First-principles data

With r2SCAN+rVV10, we obtain for Sr3As4O12Cl2 (space group R-3, #148) a volume of 14.7 Å³ per atom.

Calculations on Ag3PdGaO4 (space group P2_1/m, #11) with r2SCAN meta-GGA yield a volume of 13.2 Å³ per atom.

Calculations on ordered In0.5Al0.5Se (space group C2/c, #15) with r2SCAN+rVV10 yield a volume of 26.1 Å³ per atom.

With r2SCAN meta-GGA, we obtain for CrRuP (space group P-62m) a volume of 13.2 Å³ per atom.

Calculations on Zn2OTe (space group P-4m2) with r2SCAN+rVV10 yield a volume of 18.5 Å³ per atom.

Calculations on Sc2TiSi (space group I-4) with r2SCAN meta-GGA yield a volume of 19.9 Å³ per atom.

With r2SCAN+D4, we obtain for Hf2V (space group P-3m1, #164) a volume of 19.9 Å³ per atom.

Calculations on MgIn2Ga (space group P4/mmm, #123) with r2SCAN meta-GGA yield a volume of 22.2 Å³ per atom.

Calculations on MgZrFe4 (space group F-43m, #216) with r2SCAN meta-GGA yield a volume of 14.4 Å³ per atom.

With r2SCAN meta-GGA, we obtain for Mg3VO4 (space group Cmmm, #65) a volume of 9.4 Å³ per atom.

With r2SCAN+rVV10, we obtain for BiOS (space group Cmce) a volume of 18.4 Å³ per atom.

Calculations on NiInC (space group P-1, #2) with r2SCAN meta-GGA yield a volume of 15.0 Å³ per atom.

With r2SCAN meta-GGA, we obtain for BaHfSnTe5 (space group P1) a volume of 36.4 Å³ per atom.

With r2SCAN+rVV10, we obtain for LaAg3Sb2 (space group I4/mmm) a volume of 23.3 Å³ per atom.

With r2SCAN+U+rVV10, we obtain for CdMn2UO6 (space group P1) a volume of 13.4 Å³ per atom.

With r2SCAN meta-GGA, we obtain for Y3ScP4 (space group R-3m, #166) a volume of 21.9 Å³ per atom.